Simulation summary

Formula & Symmetry & Method & Result \\
\hline
Fr2NaCeI6 & Fm-3m & r2SCAN+U & highest I NQR frequency 52.6 MHz \\
trigonal Rb₃Li(SeO₃)₂ & P3̄m1, trigonal & r2SCAN & highest O NQR frequency 2.62 MHz \\
cubic NaSr₂MnH₆ & Fm3̄m, cubic & r2SCAN & highest H NQR frequency 0.045 MHz \\
cubic double perovskite Sr₂ScTaO₆ & - & r2SCAN & highest O NQR frequency 0.141 MHz \\
trigonal LiCaBiCl₆ & P3̄1c, trigonal & r2SCAN+rVV10 & highest Cl NQR frequency 9.96 MHz \\
cubic Sr₂YNbO₆ & Fm3̄m, cubic & r2SCAN & highest O NQR frequency 0.424 MHz \\
cubic Tl₃(SeO₄)F & P4̄3m, cubic & r2SCAN & highest O NQR frequency 3.13 MHz; fluorine electric field gradient (Vzz) 0.00 ×10²¹ V/m² \\
tetragonal CaLa₂Al & P4/mmm, tetragonal & r2SCAN & highest Al NQR frequency 2.04 MHz \\
cubic RbEuIrH₆ & F4̄3m, cubic & r2SCAN & highest H NQR frequency 0.060 MHz \\
cubic Cs₂TlMoCl₆ & Fm3̄m, cubic & r2SCAN+U+rVV10 & highest Mo NQR frequency 0.003 MHz; chlorine electric field gradient (Vzz) 11.0 ×10²¹ V/m²; asymmetry parameter of the electric field gradient at Cl 0.00; Cl NQCC (absolute value) 21.6 MHz; highest Cl NQR frequency 10.8 MHz \\
quadruple perovskite CaCu₃Mn₄O₁₂ & Im3̄, cubic & r2SCAN+U & highest O NQR frequency 1.60 MHz \\
Ag3CrO4F & P-43m & r2SCAN & highest O NQR frequency 0.432 MHz; fluorine electric field gradient (Vzz) 0.00 ×10²¹ V/m² \\
cubic Ba₂ThIrO₆ & Fm3̄m, cubic & r2SCAN & highest O NQR frequency 1.03 MHz \\
cubic Fr₂TlSbBr₆ & Fm3̄m, cubic & r2SCAN+rVV10 & highest Br NQR frequency 95.6 MHz \\
trigonal LiPbMnCl₆ & P3̄1c, trigonal & r2SCAN+U & highest Mn NQR frequency 0.259 MHz; chlorine electric field gradient (Vzz) 13.4 ×10²¹ V/m²; asymmetry parameter of the electric field gradient at Cl 0.56; Cl NQCC (absolute value) 26.4 MHz; highest Cl NQR frequency 13.9 MHz \\
rhombohedral RbLi₂BiI₆ & R3̄, rhombohedral & r2SCAN+rVV10 & highest I NQR frequency 156 MHz \\